Simulation summary

Crystal  Symmetry  System  Functional  Remark  Result
Hf3TiS4Se4  #164  (0001)-plane biaxial strain: +1.5%  r2SCAN+D3(BJ)  -  volume 23.4 Å³ per atom
CsRb2IrO4  #119  -  r2SCAN  doubtful  hole mass (harmonic mean over directions) 5.415 m_e
LaKSeTe  #160  -  HSE06  -  theoretical smallest direct gap 2.969 eV; shear modulus (Hill average) 17.86 GPa; Young's modulus (Hill average) 44.57 GPa; elastic constant C11 60.79 GPa; elastic constant C12 17.96 GPa; elastic constant C13 17.08 GPa
Mo2Co5Rh  Amm2  -  PBEsol  -  volume 11.6 Å³ per atom
L12 PdCu3  -  -3% [111] uniaxial strain  WC  -  density of states within about 0.2 eV of the Fermi level 0.345 states/eV per atom; mean Fermi velocity 7.133 10⁵ m/s; energy relative to the unstrained cell 7.790 meV/atom; uniaxial stress, positive in tension -6.834 GPa
CdHg5S5Se  #156  -  r2SCAN  -  shear modulus (Hill average) 14.53 GPa; Young's modulus (Hill average) 40.15 GPa; elastic constant C11 77.21 GPa; elastic constant C12 50.11 GPa; elastic constant C13 41.39 GPa; elastic constant C33 88.91 GPa
NbWZr2S8  #156  at a pressure of 0.5 GPa  r2SCAN+D3(BJ)-ATM  -  density of states within about 0.4 eV of the Fermi level 0.323 states/eV per atom
AuCu3-type YSn3  -  -  PBEsol+U  -  theoretical band gap 0.00 eV